HfSnF6 [P2/c] by r²SCAN + SOC -> valence-band spin-splitting energy 0.00 meV, linear spin-splitting coefficient for holes 0.00 eV Å, spin-orbit-induced spin splitting in the conduction band 0.00 meV, CB spin-splitting coefficient α 0.00 eV Å
Mn3(AsO4)2 [P21/c] by r²SCAN+U -> electron effective mass perpendicular to the bc plane 0.37 mₑ, electron effective mass m_e* along the b direction 0.40 mₑ, conduction-band effective mass along c 0.41 mₑ
Cu1 In1 Rh2 Sc4 [R3̄m, #166] by r2SCAN -> interband contribution to ε_2 at 0.5 eV 87, interband contribution to ε_2 at 0.75 eV 49, interband contribution to ε_2 at 1 eV 22, interband contribution to ε_2 at 1.25 eV 11, interband contribution to ε_2 at 1.5 eV 7.9, interband contribution to ε_2 at 2 eV 6.4
YSc3Rh4 [R-3m] by r2SCAN -> nearest-neighbour Sc–Rh distance 2.72 angstrom, nearest-neighbour Y–Rh distance 2.85 angstrom